Relaxed structures from a DFT study of MoO2 adsorbed on Si-terminated Mo3Si(110) precovered with 14.8 Si per nm²

They can include metastable forms and reference structures, such as a clean host or a free molecule. Learned potentials proposed many of the starting structures, and made any amorphous part.

A slab (Mo49O2Si44), relaxed in rev-vdW-DF2 with the first 32 atoms held:
95
Lattice="11.9807 0 0 -3.9936 11.2955 0 0 0 25" pbc="T T F"
Si 5.99 0 6
Si 9.984 1.412 6
Si 1.997 2.824 6
Si 5.99 4.236 6
Si -1.997 5.648 6
Si 1.997 7.06 6
Si 5.99 8.472 6
Si -1.997 9.884 6
Mo 0.499 0.706 6.865
Mo 3.494 0.706 6.865
Mo -0.499 3.53 6.865
Mo 8.486 3.53 6.865
Mo 4.493 6.354 6.865
Mo 7.488 6.354 6.865
Mo 0.499 9.178 6.865
Mo 3.494 9.178 6.865
Mo 7.987 0.706 7.729
Mo 5.99 2.118 7.729
Mo 3.994 3.53 7.729
Mo 1.997 4.942 7.729
Mo 0 6.354 7.729
Mo -1.997 7.766 7.729
Mo 7.987 9.178 7.729
Mo 5.99 10.589 7.729
Mo 1.498 2.118 8.594
Mo 10.483 2.118 8.594
Mo 6.489 4.942 8.594
Mo 9.485 4.942 8.594
Mo 2.496 7.766 8.594
Mo 5.491 7.766 8.594
Mo -1.498 10.589 8.594
Mo 1.498 10.589 8.594
Si 11.977 0.008 9.437
Si 4.01 1.41 9.443
Si -0.006 4.233 9.437
Si -0.008 8.482 9.422
Si 7.99 2.824 9.475
Si 4.008 5.646 9.457
Si 7.971 7.045 9.475
Si 3.987 9.886 9.45
Mo 9.425 0.656 10.313
Mo 6.521 0.765 10.349
Mo 5.469 3.498 10.319
Mo 2.536 3.598 10.32
Mo 1.487 6.31 10.311
Mo -1.494 6.4 10.307
Mo -2.556 9.107 10.314
Mo 6.527 9.219 10.278
Mo 2.001 0.728 11.068
Mo -0.026 2.132 11.126
Mo 3.982 7.763 11.119
Mo 1.999 9.164 11.107
Mo 9.945 3.543 11.172
Mo 7.955 4.946 11.191
Mo 5.982 6.365 11.204
Mo 0.009 10.585 11.196
Mo 4.34 2.043 12.135
Mo 0.4 4.831 12.086
Mo -0.376 7.858 12.074
Mo 7.567 10.693 12.116
Mo 3.539 5.095 12.229
Mo 4.4 10.458 12.194
Mo 7.548 2.214 12.282
Mo 8.434 7.659 12.332
Si 6.024 8.568 12.644
Si 9.959 1.299 12.676
Si 2.011 2.917 12.712
Si -2.089 9.81 12.661
Si 6.084 0.071 12.759
Si 5.88 4.118 12.764
Si -1.933 5.737 12.765
Si 1.94 6.984 12.777
Si 1.074 0.816 13.454
Si 3.389 0.258 13.623
Si 2.903 8.983 13.648
Si -0.708 3.183 13.695
Si 0.596 9.537 13.747
Si 8.885 3.829 13.78
Si 7.356 5.82 13.791
Si 5.013 6.508 13.81
Si -0.094 6.344 14.253
Si 5.887 1.834 14.365
Si -1.575 8.217 14.427
Si 7.475 9.346 14.433
Si 8.692 0.292 14.531
Si 1.478 4.622 14.486
Si 3.804 2.856 14.726
Si 11.132 0.431 14.848
Si 4.976 9.026 14.815
Si 3.647 5.161 15.226
Si 8.397 7.383 15.311
Si 7.898 2.353 15.401
Mo 0.848 2.345 15.588
O 2.807 2.063 15.81
O -0.037 2.742 16.991

A slab (Mo49O2Si44), relaxed in rev-vdW-DF2 with the first 32 atoms held:
95
Lattice="11.9807 0 0 -3.9936 11.2955 0 0 0 25" pbc="T T F"
Si 5.99 0 6
Si 9.984 1.412 6
Si 1.997 2.824 6
Si 5.99 4.236 6
Si -1.997 5.648 6
Si 1.997 7.06 6
Si 5.99 8.472 6
Si -1.997 9.884 6
Mo 0.499 0.706 6.865
Mo 3.494 0.706 6.865
Mo -0.499 3.53 6.865
Mo 8.486 3.53 6.865
Mo 4.493 6.354 6.865
Mo 7.488 6.354 6.865
Mo 0.499 9.178 6.865
Mo 3.494 9.178 6.865
Mo 7.987 0.706 7.729
Mo 5.99 2.118 7.729
Mo 3.994 3.53 7.729
Mo 1.997 4.942 7.729
Mo 0 6.354 7.729
Mo -1.997 7.766 7.729
Mo 7.987 9.178 7.729
Mo 5.99 10.589 7.729
Mo 1.498 2.118 8.594
Mo 10.483 2.118 8.594
Mo 6.489 4.942 8.594
Mo 9.485 4.942 8.594
Mo 2.496 7.766 8.594
Mo 5.491 7.766 8.594
Mo -1.498 10.589 8.594
Mo 1.498 10.589 8.594
Si 0.004 0.007 9.444
Si 7.982 2.818 9.439
Si -0.012 4.226 9.432
Si 3.996 9.876 9.444
Si 3.988 1.405 9.453
Si 4.002 5.652 9.455
Si 7.99 7.059 9.469
Si 0 8.489 9.472
Mo 9.441 0.654 10.296
Mo 6.522 0.764 10.324
Mo 5.472 3.469 10.303
Mo 2.532 3.588 10.312
Mo 1.448 6.317 10.305
Mo -1.469 6.421 10.31
Mo -2.504 9.126 10.344
Mo 6.542 9.214 10.293
Mo 2.006 0.705 11.14
Mo 9.963 3.502 11.111
Mo 7.981 4.926 11.149
Mo 1.991 9.19 11.116
Mo 0.016 2.103 11.159
Mo 5.984 6.352 11.164
Mo 3.974 7.764 11.164
Mo -0.003 10.605 11.213
Mo 0.351 4.781 12.083
Mo 4.403 10.484 12.142
Mo 7.602 10.695 12.127
Mo 4.373 2.061 12.171
Mo 7.636 2.225 12.222
Mo 3.595 5.076 12.153
Mo 8.378 7.674 12.232
Mo -0.414 7.843 12.279
Si 6.126 0.21 12.75
Si 10.014 1.269 12.671
Si 2.073 2.992 12.743
Si 5.995 4.118 12.713
Si -2.007 5.74 12.692
Si 1.892 6.83 12.745
Si 6.003 8.62 12.666
Si -2.09 9.747 12.819
Si 3.175 8.734 13.532
Si 0.788 9.742 13.538
Si 0.854 1.097 13.63
Si -1.13 3.343 13.648
Si 4.989 6.604 13.641
Si 3.11 0.368 13.698
Si 7.351 6.004 13.833
Si 8.546 3.942 13.89
Si -0.151 5.986 14.278
Si 8.54 0.528 14.415
Si 4.464 3.615 14.411
Si 7.551 9.36 14.378
Si 5.095 1.259 14.694
Si 0.915 3.814 14.736
Si 2.805 5.363 14.656
Si -1.419 8.198 14.667
Si 11.034 0.332 14.912
Si 4.978 9.472 14.852
Mo 1.341 7.792 14.993
Si 7.296 2.355 15.13
Si 8.45 7.481 15.356
O 2.724 6.596 15.781
O -0.311 8.61 15.835

A slab (Mo49O2Si44), relaxed in rev-vdW-DF2 with the first 32 atoms held:
95
Lattice="11.9807 0 0 -3.9936 11.2955 0 0 0 25" pbc="T T F"
Si 5.99 0 6
Si 9.984 1.412 6
Si 1.997 2.824 6
Si 5.99 4.236 6
Si -1.997 5.648 6
Si 1.997 7.06 6
Si 5.99 8.472 6
Si -1.997 9.884 6
Mo 0.499 0.706 6.865
Mo 3.494 0.706 6.865
Mo -0.499 3.53 6.865
Mo 8.486 3.53 6.865
Mo 4.493 6.354 6.865
Mo 7.488 6.354 6.865
Mo 0.499 9.178 6.865
Mo 3.494 9.178 6.865
Mo 7.987 0.706 7.729
Mo 5.99 2.118 7.729
Mo 3.994 3.53 7.729
Mo 1.997 4.942 7.729
Mo 0 6.354 7.729
Mo -1.997 7.766 7.729
Mo 7.987 9.178 7.729
Mo 5.99 10.589 7.729
Mo 1.498 2.118 8.594
Mo 10.483 2.118 8.594
Mo 6.489 4.942 8.594
Mo 9.485 4.942 8.594
Mo 2.496 7.766 8.594
Mo 5.491 7.766 8.594
Mo -1.498 10.589 8.594
Mo 1.498 10.589 8.594
Si 3.996 1.39 9.449
Si -0.009 4.24 9.431
Si 4 5.648 9.447
Si 0.008 8.49 9.447
Si 3.986 9.877 9.442
Si 7.986 11.29 9.436
Si 7.981 2.824 9.458
Si 7.986 7.055 9.47
Mo 9.43 0.671 10.29
Mo 6.506 0.78 10.344
Mo 5.463 3.476 10.308
Mo 2.512 3.57 10.324
Mo 1.47 6.304 10.326
Mo -1.476 6.389 10.293
Mo -2.517 9.126 10.327
Mo 6.554 9.229 10.301
Mo 1.973 0.733 11.108
Mo 0.004 2.115 11.091
Mo 3.993 7.763 11.147
Mo 1.995 9.183 11.133
Mo 9.963 3.509 11.161
Mo 7.989 4.926 11.168
Mo 6.011 6.357 11.168
Mo -0.029 10.591 11.247
Mo 4.364 2 12.146
Mo 0.359 4.771 12.121
Mo 3.593 5.041 12.114
Mo -0.381 7.84 12.101
Mo 4.387 10.55 12.061
Mo 8.467 7.675 12.239
Mo 7.582 10.726 12.188
Mo 7.565 2.216 12.303
Si 10.04 1.338 12.637
Si 5.921 4.125 12.731
Si -1.955 5.753 12.728
Si 6.028 8.634 12.651
Si 6.059 0.053 12.78
Si 2.006 2.925 12.784
Si 1.896 6.846 12.791
Si -2.079 9.836 12.751
Si 3.331 8.7 13.475
Si 4.91 6.64 13.631
Si 0.89 9.272 13.631
Si 1.169 0.857 13.715
Si -1.132 3.416 13.739
Si 3.471 0.193 13.788
Si 8.521 4.037 13.83
Si 7.232 6.048 13.765
Si 3.98 3.578 14.278
Si -0.091 6.26 14.337
Si -1.772 8.047 14.305
Si 8.58 0.793 14.38
Si 5.431 1.669 14.556
Si 6.885 9.451 14.682
Si 11.098 0.543 14.832
Si 0.924 4.06 14.762
Si 3.007 5.754 14.785
Si 4.37 9.895 15.178
Si 7.461 2.58 15.34
Si 8.18 7.561 15.345
Mo 1.23 10.67 15.634
O 3.051 10.214 16.182
O -0.049 10.593 16.75

A slab (Mo49O2Si44), relaxed in rev-vdW-DF2 with the first 32 atoms held:
95
Lattice="11.9807 0 0 -3.9936 11.2955 0 0 0 25" pbc="T T F"
Si 5.99 0 6
Si 9.984 1.412 6
Si 1.997 2.824 6
Si 5.99 4.236 6
Si -1.997 5.648 6
Si 1.997 7.06 6
Si 5.99 8.472 6
Si -1.997 9.884 6
Mo 0.499 0.706 6.865
Mo 3.494 0.706 6.865
Mo -0.499 3.53 6.865
Mo 8.486 3.53 6.865
Mo 4.493 6.354 6.865
Mo 7.488 6.354 6.865
Mo 0.499 9.178 6.865
Mo 3.494 9.178 6.865
Mo 7.987 0.706 7.729
Mo 5.99 2.118 7.729
Mo 3.994 3.53 7.729
Mo 1.997 4.942 7.729
Mo 0 6.354 7.729
Mo -1.997 7.766 7.729
Mo 7.987 9.178 7.729
Mo 5.99 10.589 7.729
Mo 1.498 2.118 8.594
Mo 10.483 2.118 8.594
Mo 6.489 4.942 8.594
Mo 9.485 4.942 8.594
Mo 2.496 7.766 8.594
Mo 5.491 7.766 8.594
Mo -1.498 10.589 8.594
Mo 1.498 10.589 8.594
Si 3.985 1.404 9.42
Si -0.013 4.226 9.422
Si -3.983 11.293 9.449
Si 7.985 2.823 9.453
Si 4.005 5.659 9.473
Si 7.986 7.044 9.46
Si -0.017 8.493 9.451
Si 3.992 9.855 9.456
Mo 9.436 0.627 10.293
Mo 6.533 0.741 10.322
Mo 5.471 3.497 10.312
Mo 2.531 3.591 10.286
Mo 1.461 6.335 10.287
Mo -1.445 6.429 10.287
Mo -2.556 9.119 10.322
Mo 6.517 9.224 10.314
Mo -0.003 2.1 11.139
Mo 9.965 3.506 11.133
Mo 1.992 9.157 11.099
Mo 2.01 0.697 11.202
Mo 7.964 4.94 11.19
Mo 5.993 6.373 11.174
Mo 3.965 7.732 11.226
Mo 0.027 10.576 11.161
Mo 4.383 1.983 12.021
Mo 0.456 4.831 12.068
Mo 7.555 2.221 12.188
Mo 3.57 5.007 12.224
Mo 8.371 7.64 12.215
Mo 4.411 10.478 12.202
Mo 7.595 10.691 12.174
Mo -0.471 7.908 12.253
Si 9.961 1.307 12.636
Si -1.924 5.676 12.592
Si 2.027 2.96 12.675
Si 6.066 8.59 12.708
Si -2.08 9.784 12.692
Si 6.127 0.135 12.765
Si 5.873 4.092 12.778
Si 1.86 6.915 12.755
Si -0.718 3.272 13.625
Si 2.954 8.906 13.575
Si 0.59 9.928 13.638
Si 0.657 1.208 13.706
Si 8.86 3.823 13.719
Si 7.217 5.83 13.698
Si 4.864 6.575 13.737
Si 3.028 0.643 13.762
Si 5.896 2.017 14.273
Si 7.975 9.184 14.331
Si 3.769 3.064 14.401
Si 1.171 5.264 14.445
Si 8.909 0.293 14.518
Si -1.391 6.766 14.507
Si 4.979 9.062 14.788
Si -1.293 9.131 14.927
Mo 1.096 7.998 15.09
Si 7.259 11.244 15.117
Si 3.409 5.242 15.219
Si 8.385 7.092 15.328
Si 7.938 2.309 15.352
O -0.048 6.126 15.409
O 1.946 8.468 16.495

A slab (Mo49O2Si44), relaxed in rev-vdW-DF2 with the first 32 atoms held:
95
Lattice="11.9807 0 0 -3.9936 11.2955 0 0 0 25" pbc="T T F"
Si 5.99 0 6
Si 9.984 1.412 6
Si 1.997 2.824 6
Si 5.99 4.236 6
Si -1.997 5.648 6
Si 1.997 7.06 6
Si 5.99 8.472 6
Si -1.997 9.884 6
Mo 0.499 0.706 6.865
Mo 3.494 0.706 6.865
Mo -0.499 3.53 6.865
Mo 8.486 3.53 6.865
Mo 4.493 6.354 6.865
Mo 7.488 6.354 6.865
Mo 0.499 9.178 6.865
Mo 3.494 9.178 6.865
Mo 7.987 0.706 7.729
Mo 5.99 2.118 7.729
Mo 3.994 3.53 7.729
Mo 1.997 4.942 7.729
Mo 0 6.354 7.729
Mo -1.997 7.766 7.729
Mo 7.987 9.178 7.729
Mo 5.99 10.589 7.729
Mo 1.498 2.118 8.594
Mo 10.483 2.118 8.594
Mo 6.489 4.942 8.594
Mo 9.485 4.942 8.594
Mo 2.496 7.766 8.594
Mo 5.491 7.766 8.594
Mo -1.498 10.589 8.594
Mo 1.498 10.589 8.594
Si 0.004 0.024 9.449
Si -0.001 4.22 9.441
Si -0.006 8.482 9.419
Si 3.989 9.883 9.436
Si 4.003 1.412 9.46
Si 7.985 2.822 9.461
Si 4.01 5.645 9.465
Si 7.964 7.057 9.468
Mo 9.451 0.665 10.306
Mo 6.53 0.763 10.32
Mo 5.463 3.484 10.338
Mo 2.541 3.595 10.331
Mo 1.471 6.315 10.31
Mo -1.494 6.397 10.311
Mo -2.547 9.126 10.31
Mo 6.533 9.238 10.276
Mo 1.996 0.717 11.099
Mo 9.963 3.527 11.138
Mo 7.979 4.929 11.123
Mo 3.979 7.752 11.123
Mo 1.997 9.165 11.111
Mo -0.006 2.126 11.209
Mo 5.984 6.327 11.226
Mo -0.011 10.59 11.18
Mo 0.398 4.866 12.091
Mo -0.396 7.895 12.054
Mo 4.38 10.429 12.116
Mo 4.446 2.013 12.196
Mo 8.449 7.67 12.24
Mo 7.577 10.721 12.164
Mo 7.609 2.177 12.288
Mo 3.504 5.082 12.263
Si 6.05 8.615 12.609
Si 6.057 0.078 12.719
Si 2.107 2.9 12.726
Si -2.11 9.844 12.701
Si 9.912 1.22 12.752
Si 6.01 4.079 12.77
Si -1.901 5.773 12.774
Si 1.924 7.002 12.776
Si -0.757 3.202 13.533
Si 1.019 0.991 13.618
Si 8.649 4.082 13.617
Si 2.837 9.024 13.628
Si 3.315 0.345 13.718
Si 4.864 6.752 13.679
Si 0.516 9.586 13.712
Si 7.2 6.025 13.762
Si 0.027 6.418 14.279
Si -1.68 8.098 14.323
Si 8.145 0.253 14.38
Si 4.35 3.658 14.416
Si 1.617 4.583 14.4
Si 7.417 9.42 14.463
Si 6.634 2.143 14.711
Si 4.92 9.176 14.724
Si 11.1 0.425 14.846
Mo 9.533 2.418 15.295
Si 3.53 5.642 15.314
Si 4.451 1.594 15.4
Si 8.316 7.457 15.368
O 7.612 2.773 15.882
O 10.397 2.926 16.674

A slab (Mo48Si44), relaxed in rev-vdW-DF2 with the first 32 atoms held:
92
Lattice="11.9807 0 0 -3.9936 11.2955 0 0 0 25" pbc="T T F"
Si 5.99 0 6
Si 9.984 1.412 6
Si 1.997 2.824 6
Si 5.99 4.236 6
Si -1.997 5.648 6
Si 1.997 7.06 6
Si 5.99 8.472 6
Si -1.997 9.884 6
Mo 0.499 0.706 6.865
Mo 3.494 0.706 6.865
Mo -0.499 3.53 6.865
Mo 8.486 3.53 6.865
Mo 4.493 6.354 6.865
Mo 7.488 6.354 6.865
Mo 0.499 9.178 6.865
Mo 3.494 9.178 6.865
Mo 7.987 0.706 7.729
Mo 5.99 2.118 7.729
Mo 3.994 3.53 7.729
Mo 1.997 4.942 7.729
Mo 0 6.354 7.729
Mo -1.997 7.766 7.729
Mo 7.987 9.178 7.729
Mo 5.99 10.589 7.729
Mo 1.498 2.118 8.594
Mo 10.483 2.118 8.594
Mo 6.489 4.942 8.594
Mo 9.485 4.942 8.594
Mo 2.496 7.766 8.594
Mo 5.491 7.766 8.594
Mo -1.498 10.589 8.594
Mo 1.498 10.589 8.594
Si 0 -0.001 9.441
Si 3.986 1.392 9.438
Si -0.016 4.223 9.421
Si -0.004 8.491 9.432
Si 3.992 9.876 9.439
Si 7.979 2.821 9.478
Si 4.009 5.652 9.459
Si 7.98 7.058 9.463
Mo 9.416 0.65 10.306
Mo 5.473 3.492 10.314
Mo 2.534 3.565 10.301
Mo 1.481 6.311 10.275
Mo -1.481 6.408 10.283
Mo -2.54 9.112 10.322
Mo 6.529 9.229 10.322
Mo 6.506 0.755 10.358
Mo -0.001 2.099 11.137
Mo 2.024 9.154 11.106
Mo 1.986 0.682 11.161
Mo 9.963 3.506 11.157
Mo 7.99 4.952 11.189
Mo 6.031 6.386 11.181
Mo 4.022 7.769 11.155
Mo 0.03 10.563 11.179
Mo 0.414 4.835 12.017
Mo 4.372 1.984 12.087
Mo 3.586 5.071 12.145
Mo -0.375 7.843 12.1
Mo 7.599 10.712 12.146
Mo 4.357 10.488 12.158
Mo 7.52 2.215 12.291
Mo 8.459 7.687 12.292
Si 9.956 1.292 12.659
Si -1.901 5.727 12.708
Si 1.942 6.92 12.723
Si -1.988 9.795 12.726
Si 6.002 0.043 12.787
Si 2.039 3.033 12.759
Si 5.869 4.117 12.778
Si 6.058 8.65 12.751
Si 3.003 0.587 13.642
Si 0.642 1.284 13.622
Si -0.817 3.377 13.635
Si 4.972 6.633 13.648
Si 8.743 3.93 13.74
Si 7.272 5.922 13.743
Si 2.873 8.945 13.651
Si 0.555 9.561 13.731
Si 5.633 1.977 14.328
Si 0.187 5.981 14.305
Si 8.524 0.493 14.419
Si 3.799 3.608 14.355
Si -1.503 7.679 14.389
Si 8.139 9.511 14.394
Si 2.96 5.978 14.768
Si 4.903 9.368 14.772
Si 10.979 0.213 14.91
Si 8.333 7.373 15.316
Si -1.393 10.146 15.321
Si 7.67 2.465 15.357
